DFT results

cubic HfTaMo2 (space group Fm-3m) by LDA -> mean atomic volume 16.5 Å^3/atom
KHfF5 (space group Immm) by SG4 -> average ε∞ 1.888, orientationally averaged refractive index in the long-wavelength limit 1.374
hexagonal ordered Ba0.5Sr0.5Mg2Ag3 (space group P6/mmm) by LAK -> calculated energy band gap 0.00 eV
orthorhombic ordered PtSe0.5S0.5 (space group Fmmm), -1.5% [100] uniaxial strain by GGA-PBEsol (remark: without LO-TO splitting) -> top zone-centre optical mode 400 cm-1